Task: estimate the r²SCAN result for YSc2Au4In (R-3m, rhombohedral).
Answer: spectral width of the hyperbolic regime 0.00 eV and average interband contribution to Im(ε) in the 800–2500 nm range 45

Q: What does r²SCAN give for YSc3Zn8 (P3m1, trigonal)?
A: The spectral width of the hyperbolic regime is 0.00 eV and the average interband contribution to Im(ε) in the 800–2500 nm range is 44.

Q: What does r²SCAN give for ScHfAl (I4mm, tetragonal)?
A: The spectral width of the hyperbolic regime is 0.00 eV and the average interband contribution to Im(ε) in the 800–2500 nm range is 35.

Task: estimate the r²SCAN result for Zr2PdN (Cmcm).
Answer: spectral width of the hyperbolic regime 0.00 eV and average interband contribution to Im(ε) in the 800–2500 nm range 28